Simulation summary

Lu2CoIn (space group Fm-3m) by DFT (r2SCAN) -> largest atomic moment 1.79 μB, magnetisation 0.00 T, size of the spin polarisation at Fermi level 0.0 %, lead of parallel spins over the best other order -6 meV per magnetic atom
tetragonal LiOH·2H2O (space group I4cm, no. 108) by r2SCAN+rVV10 -> volume 7.1 Å³ per atom
tetragonal GeS2 (space group I-42d, no. 122) by DFT-PBE -> net magnetic moment 0.00 μB per atom
ThPtGe (space group P63mc) by DFT-PBEsol -> volume 21.2 Å³ per atom